Task: estimate the r²SCAN result for Ag6CuS4 [C2, #5].
Answer: Cu-site V_zz -2.67 ×10²¹ V/m², copper electric field gradient (EFG) asymmetry parameter 0.24, magnitude of the Cu quadrupole coupling constant 14.2 MHz and Cu NQR frequency ν_NQR (highest line) 7.18 MHz

Q: What does r²SCAN give for Pt5B2 [C2/c, #15]?
A: The B-site V_zz is 0.44 ×10²¹ V/m², the boron electric field gradient (EFG) asymmetry parameter is 0.25, the magnitude of the B quadrupole coupling constant is 0.434 MHz and the B NQR frequency ν_NQR (highest line) is 0.219 MHz.